Compound	Symmetry	Case	measured	Theory	Remark	Result
TiRu4Si2Ge	Pmmm	-	-	r2SCAN	-	G_VRH 104.1 GPa; isotropic Young's modulus in the Voigt–Reuss–Hill (VRH) scheme 274.8 GPa; enthalpy of mixing ΔH_mix from the Pmmm end members TiRu4Si3 and TiRu4Ge3 12.15 meV/atom; Hill-averaged Poisson ratio 0.320; longitudinal sound speed in the polycrystalline material 6.562 km/s; transverse sound velocity vt of the polycrystalline aggregate 3.374 km/s
As1 Ca1 N1 Sr2	Imma	substitutional S impurity at the As site, substitution level 1/6	-	HLE16	-	net magnetic moment of the simulation cell (spin only) 0.998 Bohr magnetons; highest spin moment of any atom 0.109 Bohr magnetons
Co13 V3	Amm2	neutral Co-site vacancy (site 6 of 7), supercell of 32 atoms, under vanadium-rich conditions	-	MACE-MPA-0 (machine-learned potential)	-	energy of formation 1.82 eV
Cu1 Ga2 Mn1 Rh2 Ti2	P-4m2	neutral Cu-site vacancy, 32 atoms per supercell, pure elements as reference	-	PBEsol	-	energy of formation 0.43 eV
Cd3 Mg1 Te4	Pmm2	substitutional Mn impurity at the Cd site (site 1 of 2), substitution level 1/12	-	LDA	doubtful: it includes the strain energy of another functional's geometry	substitution energy 1.41 eV
Pt1 Se8 Sn2 Zr1	C2	sheet, 2-layer-thick film	-	HSE06	-	electron affinity (EA) 4.87 eV
La2FeCoO6	R-3	(11-20) surface, 5.4 Å film	-	HSE06	-	mean NN distance 1.965 Å; distance between the top and bottom atomic planes of the slab 4.780 Å; shortest interatomic distance d_min 1.827 Å
Ga1 Mg1 O4 V1	Imma	neutral O-site vacancy (next to 1 Ga, 1 Mg and 2 V), calculated in a cell of 28 atoms	-	r2SCAN	doubtful	DOS near EF (about ±0.4 eV) 0.114 states/eV per atom
Cd1 Pb4 S5	I4	(110) facet, 6.5 Å thin film	-	HSE06	-	E_vac − E_VBM 5.08 eV
Bi1 Hg1 P1 Sr2	P2_1/m	neutral Sr-site vacancy (3-fold site), 30 atoms per supercell, pure elements as reference	-	HSE06	doubtful: it includes the strain energy of another functional's geometry	energy of formation 4.44 eV
Ge3 Si4 Sn5	P3m1	-	-	r2SCAN	-	a-axis lattice constant 4.189 Å; cell length c 20.98 Å
K1 Na1 S1	Pnma	substitutional I impurity at the S site, substitution level 1/8	-	r2SCAN	-	substitution energy 2.06 eV
RbCaF3	P4/mbm	Sr substituting for Rb, 1 in 6	undoped RbCaF3 (perovskite, Pm-3m): band gap = 10.8 eV (impurity luminescence excitation spectrum)	HSE06	-	calculated max. energy gap near EF 8.225 eV; calculated occupied-unoccupied gap 0.000 eV
Sc4GeS2	P21/m	neutral Sc vacancy (next to 2 Ge, 3 S and 1 Sc), 28-atom cell, from the pure elements	-	PET-OMat-S (machine-learned potential)	-	energy of formation 1.99 eV
Sn1 Te3	P4/mmm	(110) facet, 9.4 Å thin film	-	r2SCAN	-	DOS near EF (about ±0.2 eV) 0.393 states/eV per atom
Mg2RhAl3	P63/mmc	-	-	PBEsol	-	bulk modulus B 96 GPa